DFT results

crystal, symmetry, method, volume [Å³ per atom]
rhombohedral V5Al2H3, "R-3m, no. 166", r2SCAN, 10.2